r²SCAN + spin-orbit coupling gives holes in ScAsS$_3$ (#62) (remark: The undoped crystal's own electrons and holes change the coefficient by 10 μV/K or more up to 10¹⁸ per cm³ at 900 K, and the second set's often at heavier doping and lower temperature too. Those values hang on the gap, and on giving electrons and holes the same relaxation time. r2SCAN usually makes a gap too narrow. HSE06 gives these bands a gap of 1.58 eV) a thermopower S with 1e+18 carriers/cm³ at 300 K of 573 μV K⁻¹, a thermopower S with 1e+19 carriers/cm³ at 300 K of 376 μV K⁻¹, a thermopower S with 1e+20 carriers/cm³ at 300 K of 192 μV K⁻¹ and a thermopower S with 1e+21 carriers/cm³ at 300 K of 45 μV K⁻¹.

HSE06 + spin-orbit coupling predicts that holes in ordered Cd$_{0.5}$Zn$_{0.5}$Se$_{0.5}$S$_{0.5}$ (#160) has a thermopower S with 1e+18 carriers/cm³ at 300 K of 434 μV K⁻¹, a thermopower S with 1e+19 carriers/cm³ at 300 K of 244 μV K⁻¹, a thermopower S with 1e+20 carriers/cm³ at 300 K of 104 μV K⁻¹ and a thermopower S with 1e+21 carriers/cm³ at 300 K of 42 μV K⁻¹.